Calculated properties

r²SCAN+rVV10 run on Cs2(N3)Cl [P4/mbm] finished: shear modulus = 10 GPa, Young's modulus = 27 GPa
r²SCAN+rVV10 run on monoclinic AlKRb2O3 [C2/m] finished: shear modulus = 18.3 GPa, Young's modulus = 48.5 GPa
r2SCAN run on orthorhombic LuB2C [Pbam] finished: shear modulus = 160 GPa, Young's modulus = 378 GPa
r2SCAN run on monoclinic CdSr2TeO6 [C2/m] finished: shear modulus = 39 GPa, Young's modulus = 107 GPa
r2SCAN run on alpha-RbN3 [I4/mcm] finished: shear modulus = 10.4 GPa, Young's modulus = 27 GPa
r2SCAN run on hexagonal Al3Zr2C4 [P63/mmc] finished: shear modulus = 162 GPa, Young's modulus = 384 GPa [measured: Al3Zr2C4 (P63mc): shear modulus 152 GPa (ceramic), Young's modulus 362 GPa (ceramic)]
r2SCAN run on trigonal Sr2SeCl2 [P-3m1] finished: shear modulus = 17 GPa, Young's modulus = 43 GPa
r2SCAN run on Ni4AlGe3 [Cm] finished: shear modulus = 72 GPa, Young's modulus = 187 GPa
r2SCAN run on SrMg2(PO4)2 [P-3] finished: shear modulus = 29 GPa, Young's modulus = 78 GPa
r2SCAN run on arsenopyrite FeAsS finished: shear modulus = 130 GPa, Young's modulus = 304 GPa
r2SCAN run on hexagonal Ru3Mn [P63/mmc] finished: shear modulus = 132 GPa, Young's modulus = 333 GPa
r2SCAN run on orthorhombic Cr3CAs [Cmcm] finished: shear modulus = 82 GPa, Young's modulus = 197 GPa
r2SCAN run on cubic In2Pd [Fm-3m] finished: shear modulus = 28 GPa, Young's modulus = 75 GPa
r2SCAN run on Sr2BeO3 [C2/c] finished: shear modulus = 45 GPa, Young's modulus = 114 GPa
r2SCAN run on hexagonal Ga2Mo2C [P63/mmc] finished: shear modulus = 94 GPa, Young's modulus = 237 GPa
r²SCAN+rVV10 run on trigonal Ca4NH5 [P-3m1] finished: shear modulus = 12 GPa, Young's modulus = 34 GPa
r2SCAN run on delafossite CuSmO2 finished: shear modulus = 31 GPa, Young's modulus = 87 GPa
r²SCAN+U run on tetragonal V2MgO4 [I41/a] finished: shear modulus = 71 GPa, Young's modulus = 187 GPa
r2SCAN run on cubic CoLa2H6 [Fm-3m] finished: shear modulus = 29 GPa, Young's modulus = 77 GPa
r²SCAN+U+rVV10 run on Mn2GeI6 [P-31m] finished: shear modulus = 10 GPa, Young's modulus = 26 GPa
r2SCAN run on Sr2Ca(PO4)2 [R-3m] finished: shear modulus = 51 GPa, Young's modulus = 131 GPa
r²SCAN+rVV10 run on monoclinic Mo2W2Bi2BaO16 [C2/c], no spin finished: shear modulus = 27.1 GPa, Young's modulus = 68.7 GPa
r²SCAN+U+rVV10 run on Al2VO5 [C2/c] finished: shear modulus = 137 GPa, Young's modulus = 344 GPa
r²SCAN+rVV10 run on tetragonal SnAlCuSe4 [I-4] finished: shear modulus = 24 GPa, Young's modulus = 60 GPa
r2SCAN run on cubic Ga2Ni6Gd3 [Im-3m] finished: shear modulus = 55 GPa, Young's modulus = 141 GPa
r2SCAN run on monoclinic Ti2Sc2O7 [C2/m] finished: shear modulus = 51.6 GPa, Young's modulus = 139 GPa
r²SCAN+rVV10 run on Ba2Ca2P2O [I4/mmm] finished: shear modulus = 36 GPa, Young's modulus = 88 GPa
r2SCAN run on orthorhombic GaPtY [Pnma] finished: shear modulus = 33.7 GPa, Young's modulus = 92.7 GPa
r2SCAN run on orthorhombic AlNb4C2 [Cmcm] finished: shear modulus = 114 GPa, Young's modulus = 291 GPa
r2SCAN run on SrCaPb6 [P4/mmm] finished: shear modulus = 20 GPa, Young's modulus = 52 GPa
r²SCAN+rVV10 run on δ-AlO3H3 finished: shear modulus = 97 GPa, Young's modulus = 222 GPa
r2SCAN run on trigonal RbAlS2O8 [P-3] finished: shear modulus = 32 GPa, Young's modulus = 72 GPa